DFT results

The removal of one surface atom as H2O(g) on reconstructed hydroxylated hexagonal La2O3(0001) with OH groups after adsorption of 6.7 HCl/nm² (in-plane supercell area: 1.20 nm2) was studied in r2SCAN+rVV10 (remark: not checked against measurements; a rebuilt layer, which a real surface needn't reach; an upper bound), where its E_removal (easiest site found, any ligands from the surface) equals 1.83 eV. Within rev-vdW-DF2//r2SCAN+rVV10, the removal of one surface atom as AuF(g) on F-adsorbed Au(111) (θ = 1.1 F/nm², initially adsorbate-free surface) (in-plane supercell area: 0.87 nm2) (remark: not checked against measurements; an upper bound) is found to have an E_removal (easiest site found, any ligands from the surface) of 3.64 eV.